Calculated properties

When CuAg2Al3S6 (No. 5) is calculated with r2SCAN+D3(BJ)-ATM (remark: doubtful: it includes the strain energy of another functional's geometry), the energy relative to the composition-weighted average of CuAlS2 and AgAlS2 in their P-4m2 forms is 16.85 meV atom⁻¹.
We ran PET-OMAD-S (machine-learned potential) on InAlSb2 (No. 25) and found that its Debye temperature (elastic) is 224.8 K.
When ScPtPdIn (No. 216) is calculated with DFT-HSE06 (remark: without LO-TO splitting), the highest phonon wavenumber at q = 0 (without LO–TO splitting) is 218 1/cm.
We ran DFT-r2SCAN on AlB2As2Sb (No. 44) and found that its atomic volume is 18.0 Å^3/atom.